Within DFT (r2SCAN), tetragonal ordered In0.5Ga0.5N (space group I-42d) is found to have an equilibrium crystal shape (ECS) elongation of 1, an ECS flatness of 1.01, a dominant facet family's share of the equilibrium crystal shape (ECS) area of 66.2 %, an average surface energy γ_avg of the Wulff particle of 1.72 J/m^2 and a degree of sphericity of the equilibrium crystal habit of 0.91. tetragonal CuHfSi2 (space group P4/nmm) was studied in DFT (r2SCAN) (remark: with most of the surface rearranged), where its equilibrium crystal shape (ECS) elongation equals 1.06, its ECS flatness equals 1, its dominant facet family's share of the equilibrium crystal shape (ECS) area equals 39 %, its average surface energy γ_avg of the Wulff particle equals 1.75 J/m^2, its formation energy E_f of 5 nm NPs equals -0.268 eV per atom and its degree of sphericity of the equilibrium crystal habit equals 0.95. monoclinic Y6N5 (space group C2/m) was studied in DFT (r2SCAN), where its equilibrium crystal shape (ECS) elongation equals 1.01, its ECS flatness equals 1.002, its dominant facet family's share of the equilibrium crystal shape (ECS) area equals 66 %, its average surface energy γ_avg of the Wulff particle equals 1.10 J/m^2, its formation energy E_f of 5 nm NPs equals -1.606 eV per atom and its degree of sphericity of the equilibrium crystal habit equals 0.81. orthorhombic Sc5As3 (space group Pnma) was studied in DFT (r2SCAN), where its equilibrium crystal shape (ECS) elongation equals 1.05, its ECS flatness equals 1.02, its dominant facet family's share of the equilibrium crystal shape (ECS) area equals 30 %, its average surface energy γ_avg of the Wulff particle equals 1.231 J/m^2, its formation energy E_f of 5 nm NPs equals -1.053 eV per atom and its degree of sphericity of the equilibrium crystal habit equals 0.95. orthorhombic Sn4Ca4Ba3 (space group Immm) was studied in r²SCAN+rVV10, where its equilibrium crystal shape (ECS) elongation equals 1.03, its ECS flatness equals 1.069, its dominant facet family's share of the equilibrium crystal shape (ECS) area equals 29 %, its average surface energy γ_avg of the Wulff particle equals 0.70 J/m^2, its formation energy E_f of 5 nm NPs equals -0.613 eV per atom and its degree of sphericity of the equilibrium crystal habit equals 0.92. Within DFT (r2SCAN), LiCu2F5 (space group Cmcm) is found to have an equilibrium crystal shape (ECS) elongation of 1.2, an ECS flatness of 1.15, a dominant facet family's share of the equilibrium crystal shape (ECS) area of 39 %, an average surface energy γ_avg of the Wulff particle of 0.357 J/m^2, a formation energy E_f of 5 nm NPs of -2.084 eV per atom and a degree of sphericity of the equilibrium crystal habit of 0.92. orthorhombic ZnSrO2 (space group Pnma) was studied in DFT (r2SCAN), where its equilibrium crystal shape (ECS) elongation equals 1.01, its ECS flatness equals 1.01, its dominant facet family's share of the equilibrium crystal shape (ECS) area equals 38 %, its average surface energy γ_avg of the Wulff particle equals 0.933 J/m^2, its formation energy E_f of 5 nm NPs equals -2.217 eV per atom and its degree of sphericity of the equilibrium crystal habit equals 0.91. Within DFT (r2SCAN), Pr3Mo2N6 (space group I4/mmm) is found to have an equilibrium crystal shape (ECS) elongation of 1.13, an ECS flatness of 1, an average surface energy γ_avg of the Wulff particle of 1.28 J/m^2, a formation energy E_f of 5 nm NPs of -1.022 eV per atom and a degree of sphericity of the equilibrium crystal habit of 0.95. CsNa6Au2 (space group P4/mmm) was studied in r²SCAN+rVV10, where its equilibrium crystal shape (ECS) elongation equals 1, its ECS flatness equals 1.109, its dominant facet family's share of the equilibrium crystal shape (ECS) area equals 35 %, its average surface energy γ_avg of the Wulff particle equals 0.32 J/m^2, its formation energy E_f of 5 nm NPs equals -0.039 eV per atom and its degree of sphericity of the equilibrium crystal habit equals 0.96. tetragonal RhTa (space group P4/mmm) was studied in DFT (r2SCAN), where its equilibrium crystal shape (ECS) elongation equals 1.02, its ECS flatness equals 1, its dominant facet family's share of the equilibrium crystal shape (ECS) area equals 42 %, its average surface energy γ_avg of the Wulff particle equals 2.59 J/m^2, its formation energy E_f of 5 nm NPs equals -0.184 eV per atom and its degree of sphericity of the equilibrium crystal habit equals 0.95. Within DFT (r2SCAN), hexagonal Zn3NiY3Ge2 (space group P-62m) is found to have an equilibrium crystal shape (ECS) elongation of 1.14, an ECS flatness of 1, a dominant facet family's share of the equilibrium crystal shape (ECS) area of 51 %, an average surface energy γ_avg of the Wulff particle of 1.32 J/m^2, a formation energy E_f of 5 nm NPs of -0.510 eV per atom and a degree of sphericity of the equilibrium crystal habit of 0.96. Within DFT (r2SCAN), trigonal V2UO6 (space group P-31m) is found to have an equilibrium crystal shape (ECS) elongation of 1, an ECS flatness of 1.11, a dominant facet family's share of the equilibrium crystal shape (ECS) area of 75 %, an average surface energy γ_avg of the Wulff particle of 1.03 J/m^2, a formation energy E_f of 5 nm NPs of -2.918 eV per atom and a degree of sphericity of the equilibrium crystal habit of 0.93.